| crystal | space group | case | theory | remark | result |
|---|---|---|---|---|---|
| HgZnSe2 | I-42d | - | r²SCAN | - | directional harmonic mean hole mass ⟨1/mh*⟩⁻¹ 0.141 m₀ |
| trigonal CuAl3 | P-3m1, trigonal | In substitutional on Al (site 5 of 7), dopant: In, 2.08% | HSE12s | - | electronic density of states near the Fermi level (within about 0.4 eV) 0.317 states/eV per atom |
| monoclinic Hf3Zr3Ti2N8 | Cm, monoclinic | neutral vacant N site (next to 2 Ti and 4 Zr), 48-atom cell, chemical potentials of the pure elements | rev-vdW-DF2 | doubtful: it includes the strain energy of another functional's geometry | E_f 3.48 eV |
| monoclinic AgAl4 | C2/m, monoclinic | Si substitutional on Al, 1 out of 24 | r²SCAN+rVV10+SOC | - | ΔE_sub 0.67 eV |
| cubic Ba2RuH6 | Fm-3m, cubic | neutral vacant Ba site, supercell of 36 atoms | BLYP | doubtful: the result may have an error that comes from the set-up or the analysis | maximum spin magnetic moment on a single atom 0.304 μB |
| cubic Cr23C6 | Fm-3m, cubic | Si substitutional on C, 1 out of 6 | SevenNet-0 (machine-learned potential) | - | ΔE_sub 1.40 eV |
| orthorhombic Hf2CoGe2 | Cmmm, orthorhombic | Ni substitutional on Co, 1 out of 6 | GGA-PBEsol | - | electronic density of states near the Fermi level (within about 0.4 eV) 0.465 states/eV per atom |
| monoclinic MgTi2O5 | C2/c, monoclinic | vanadium substitutional on Ti, 1 out of 12 | r²SCAN | - | ΔE_sub 2.18 eV |